G0W0 from r2SCAN + r2SCAN relaxation energies gives Pb_Zr in HfZrO4 (HZO) (space group P21) (an ordered alloy) (remark: spin-orbit coupling matters here, and is left out; the host's gap may be too narrow; not converged with the cell's size; not checked against measurements) a transition level (0/-2) above E_v of 2.90 eV.

DD-r2SCAN gives Ga on Al's site next to interstitial H in alpha-Al2O3 (space group R-3c) (net spin 1 μB at charge 0 and 0 μB at charge -1) (remark: one charge is never the lowest (negative U)) an acceptor level (0/-1) above E_v of 5.69 eV and an acceptor level (0/-1) below E_c of 4.46 eV.

DD-r2SCAN predicts that Sr on Al's site in wurtzite AlN (space group P63mc) (net spin 3 μB at charge +2 and 2 μB at charge +1, in a metastable form at charge +1) (remark: the spin is unsure) has a double donor level (+2/+1) above E_v of 0.78 eV and a double donor level (+2/+1) below E_c of 5.87 eV.

r2SCAN gives Os_In in bixbyite indium oxide (on the In site with 6 O neighbours at a mean 2.18 Å, net spin 3 μB at charge +2 and 2 μB at charge +1) (remark: this method missed its lab check) a double donor level (+2/+1) above E_v of 1.57 eV and a double donor level (+2/+1) below E_c of 0.10 eV.